Simulation summary

Compound	Symmetry	Functional	Principal component of the electric field gradient at the potassium site [×10²¹ V/m²]	Quadrupole asymmetry parameter for potassium	abs(CQ) for K [MHz]	Position of the highest-frequency peak in the potassium NQR spectrum [MHz]	Principal component of the electric field gradient at the beryllium site [×10²¹ V/m²]	Quadrupole asymmetry parameter for beryllium
KBeTiTe3	P2_1/m	r2SCAN+rVV10	-0.52	0.99	0.757	0.436	-0.12	0.11